Simulation summary

Crystal  Symmetry  Method  Shear modulus [GPa]  Young's modulus [GPa]
RuNb38O39  Pmmm  r2SCAN  154  385
Bi5Mo2O11Cl5  P-1  r2SCAN+D4  30  74
CaMnTeO6  P312  r2SCAN+U  61  156
Nd2IrCu  P2_1/m  r2SCAN  25  67
In3SbSe6  C2/m  r2SCAN+rVV10  26  66
YSi3  P-6m2  r2SCAN  44  113
LiPd2Al4  R-3m  r2SCAN  53  137
YPtIn  P-62m  r2SCAN  35  95
V13S16  P-1  r2SCAN  63  151
Mn3GaGe4  P-4n2  r2SCAN  47  116
MnCoAs  Pnma  r2SCAN  66  160
Se8S  C2  r2SCAN+rVV10  11  28
Sr2AuO2Cl  R-3m  r2SCAN  18  49
La2Tl5Sn3  Cmmm  r2SCAN  12  34
ordered Cs2Ba0.5Ca0.5H4  P4/nmm  r2SCAN  9  23
Os2TaAl  Fm-3m  r2SCAN  163  413
ScZr3N3  Pm-3m  r2SCAN  63  172
BaLa2PdPt2  Pnma  r2SCAN+rVV10  17  48
La2N3H3  P-1  r2SCAN  32  81
LuMn23Co24  I4/mmm  r2SCAN  108  273
Cs3VTe4  Pnma  PBEsol  4  12
Be3Al2C3  Cm  r2SCAN  145  341
Sc4AsSe3  I4/mmm  r2SCAN  52  130
PdPtSi2  Pmn2_1  r2SCAN  76  199